Computed values

PBE0-D3(BJ)/SMD//B3LYP-D4 gives the aqueous cleavage of the Si-N bond of Si(OH)3-NHSiH3 (a cluster model of silicon nitride) by water (helped by NH4⁺) (3 additional explicit water molecules, 1 M etchant, associative mechanism) (remark: this method missed its lab check; ωB97M-V's Si-N barriers are far below those from measured etch rates) a Gibbs energy of activation at 25 °C taken as the largest increase from the reactants or any preceding minimum of 66.9 kJ mol⁻¹ and a base-10 logarithm of the per-bond Eyring rate in s⁻¹ at 25 °C and an etchant concentration of 1 mol L⁻¹ of 1.1.
HSE06//r2SCAN+rVV10 gives initially bare Si0.5Ge0.5(100), with buckled dimers (p(2×2)), after adsorbing 1.6 Br per nm² (1.23 nm² cell) (remark: one random arrangement of the alloy; r2SCAN+rVV10 missed its lab check on level shifts) a vacuum level shift relative to the unmodified surface, referenced to the electrostatic potential deep in the slab of 0.38 eV.
LAK on r2SCAN geometries gives an H atom (of a hydroxyl; nearest O at 0.989 and 1.89 Å; its O has Ga at 2.12 Å (which has 5 O), In at 2.23 Å (5 O), In at 2.25 Å (5 O)) at interstitial H (charge +1; as a hydroxyl; nearest metals In at 2.4 Å, Ga at 2.6 Å, In at 2.7 Å, In at 2.9 Å and Ga at 3.2 Å) in non-crystalline In-Ga oxide of metal composition In:Ga = 3:1 (remark: such values missed their lab check, which had only other elements; a learned potential made the glass) a C_Q(²H) of 0.228 MHz and an electric-field-gradient (EFG) asymmetry η of 0.03.
transition-state theory on rev-vdW-DF2//r2SCAN+rVV10 (no better than guessing on published processes) gives the initial uptake of HfCl4 after the inhibitor 1,3-diisopropylimidazol-2-ylidene (100 Pa; a full layer wherever it stays) on bare W(110) versus amorphous SiO2 with 4.1 OH per nm² (precursor at 10 Pa) (remark: this method missed its lab check on sticking probabilities; first steps on ideal surfaces, not a film's selectivity; one patch of a glass that a learned potential made; the slab has a lower form; this approach missed its lab check on selectivity; uptake on SiO2 may be too high; uptake on W(110) may be too high) a log10 of the relative uptake rate on W(110) versus SiO₂ at 150 °C of 0.0, a log10 of the relative uptake rate on W(110) versus SiO₂ at 250 °C of 0.0 and a log10 of the relative uptake rate on W(110) versus SiO₂ at 350 °C of 0.5.
rev-vdW-DF2 with spin-orbit coupling gives a 180°-twisted SnSe₂ bilayer with AbC AcB stacking (under a normal load of 8 GPa, stacking sequence read from the bottom, uppercase = anion) (remark: not checked against measurements) a difference in mean electrostatic potential at the atomic sites (upper layer minus lower) of 80.9 mV.
r2SCAN meta-GGA gives a Pb-for-Hf substitution (Pb_Hf) in m-HfO₂ a closest lead–oxygen distance, charge state 0 of 2.11 Å and an off-centre displacement of the Pb atom at charge 0 of 0.05 Å.
LAK on r2SCAN geometries predicts that an O atom (bonded to 1 In and 3 Zn; 3.67 Å from the defect) at interstitial H (charge -1; as a hydroxyl; nearest metals Ga at 2.3 Å, Zn at 2.4 Å, Zn at 2.7 Å, Ga at 2.8 Å and In at 2.9 Å) in InGaZnO₄ (amorphous, low density, 5.53 g/cm³) (remark: such values missed their lab check; a learned potential made the glass; metals trap two of the electrons, and in HSE06 such forms are almost never as stable as charge +1) has a C_Q(¹⁷O) of -1.21 MHz.
TASK gives H interstitial near the Ge(001) interface with GeO₂ (0.8 Å from interface 1 in a-GeO₂, bonded to 1 O for q = +1 and to 1 O for q = -1) (remark: one site in one model; includes a wider rearrangement of the stack; the H stays a proton, with its electrons on the stack's own atoms; the same calculation in HSE06 missed its lab check) an effective correlation energy U for defect charge q = 0 of -0.52 eV.
r2SCAN+rVV10 predicts that Zn/W co-substituted wurtzite AlN with cation-site fractions of 12.5% Zn and 4.17% W (σ = 0, monodomain, single SQS configuration, Al₄₀Zn₆W₂N₄₈) (remark: not checked against measurements) has a piezoelectric tensor component e33 of 1.57 C/m², a piezoelectric tensor component e31 of -0.56 C/m², a piezoelectric tensor component e15 of -0.29 C/m² and an e31,f of -1.09 C/m².
RPBE//rev-vdW-DF2 predicts that the reaction acac* → CH3C(O)CHC(CH2)O* + H* on Si-terminated IrSi(011) (axes b < a < c) (acac: acetylacetonate) (remark: not checked against measurements) has an energy change of the surface reaction, each species adsorbed on its own of -0.15 eV.
r2SCAN+rVV10 on rescaled rev-vdW-DF2 geometries gives a single phosphorus atom substituted into the molybdenum lattice 2.5 Å beneath the (111) face (remark: the same calculation in rev-vdW-DF2 missed its lab check on pure metals) a substitution energy E_sub with PH₃ gas minus 3/2 H₂ as the P reservoir and solid Mo as the Mo reservoir of 0.22 eV and an energy of segregation from the corresponding site 5.2 Å deep to this site (negative if favorable) of -0.03 eV.
HSE06 hybrid DFT predicts that substitutional Nb (Nb_Si) in diamond cubic Si (μ_tot(q = 0) = 1 μB, μ_tot(q = -1) = 2 μB) (remark: such barriers missed their lab check, and real ones can be far lower) has an electron capture barrier E_b (classical, CCD, initial charge state q = 0) of 1.56 eV and a Marcus activation energy for electron capture by the defect in charge state 0 of 1.60 eV.